First-principles data

With LAK on r2SCAN geometries, we obtain for an O atom (neighbours Zn at 1.99 Å (which has 4 O), In at 2.04 Å (4 O), In at 2.10 Å (5 O); 2.31 Å from the defect) at an O vacancy (charge +2; the missing O was bonded to 2 In, 1 Ga and 1 Zn; nearest metals In at 2.3 Å, Zn at 2.4 Å, In at 2.4 Å, Ga at 2.7 Å and Zn at 3.2 Å) in a-InGaZnO4 model prepared by cooling at 3 K/ps (remark: such values missed their lab check; a learned potential made the glass) a quadrupole coupling C_Q of ¹⁷O of 6.43 MHz and a field-gradient asymmetry η of 0.18.
With r2SCAN, we obtain for an O atom (bonded to 2 Ga and 1 Zn; 2.75 Å from the defect) at an O vacancy holding one H (charge +1; as H on metal; the missing O was bonded to 3 Ga; nearest metals Ga at 1.9 Å, Ga at 2.4 Å, Ga at 2.6 Å, Ga at 3.0 Å and Zn at 3.3 Å) in amorphous gallium zinc oxide with an atomic Ga:Zn ratio of 2:1 (remark: such values missed their lab check; a learned potential made the glass; includes a lasting rearrangement of the glass) a quadrupole coupling C_Q of ¹⁷O of 4.49 MHz and a field-gradient asymmetry η of 0.51.
Calculations on an O atom (bonded to 1 In, 2 Ga and 1 Zn; 3.98 Å from the defect) at interstitial H (charge +1; as a hydroxyl; nearest metals Zn at 2.6 Å, In at 2.6 Å, In at 2.8 Å, Zn at 2.8 Å and Ga at 3.0 Å) in amorphous oxide with a metal composition of In:Ga:Zn = 1:1:2 with r2SCAN (remark: such values missed their lab check; a learned potential made the glass) yield a quadrupole coupling C_Q of ¹⁷O of -3.78 MHz and a field-gradient asymmetry η of 0.77.
Calculations on an O atom (bonded to 3 In and 1 Zn at 1.98 to 2.18 Å) in amorphous indium zinc oxide with an atomic In:Zn ratio of 1:1 (defect-free quenched configuration #1) with HSE06 on r2SCAN geometries (remark: such values missed their lab check; a learned potential made the glass) yield a quadrupole coupling C_Q of ¹⁷O of 1.99 MHz.
Calculations on an O atom (bonded to 4 In; 3.11 Å from the defect) at an O vacancy (charge +2; the missing O was bonded to 3 In and 1 Zn; nearest metals In at 2.4 Å, In at 2.5 Å, In at 2.6 Å, Zn at 2.8 Å and In at 3.5 Å) in amorphous In-Ga-Zn oxide (In:Ga:Zn = 3:1:2) with LAK on r2SCAN geometries (remark: such values missed their lab check; a learned potential made the glass) yield a quadrupole coupling C_Q of ¹⁷O of 2.51 MHz.
Calculations on an O atom (bonded to 2 In and 2 Zn at 1.92 to 2.30 Å) in amorphous oxide with a metal composition of In:Ga:Zn = 2:2:1 (defect-free quenched configuration #8) with r2SCAN (remark: such values missed their lab check; a learned potential made the glass) yield a quadrupole coupling C_Q of ¹⁷O of 2.60 MHz and a field-gradient asymmetry η of 0.81.
Calculations on an O atom (bonded to 4 Ga at 1.93 to 2.16 Å) in amorphous oxide with a metal composition of In:Ga:Zn = 1:4:1 (defect-free quenched configuration #2) with LAK on r2SCAN geometries (remark: such values missed their lab check; a learned potential made the glass) yield a quadrupole coupling C_Q of ¹⁷O of -2.81 MHz.
Calculations on an O atom (bonded to 1 In and 3 Zn; 3.57 Å from the defect) at an O vacancy holding two H (charge 0; as two H on metals; the missing O was bonded to 1 In and 3 Zn; nearest metals Zn at 2.0 Å, Zn at 2.1 Å, In at 2.4 Å, Zn at 2.6 Å and Zn at 2.6 Å) in amorphous In-Zn oxide (In:Zn = 1:5) with LAK on r2SCAN geometries (remark: such values missed their lab check; a learned potential made the glass) yield a quadrupole coupling C_Q of ¹⁷O of -2.70 MHz.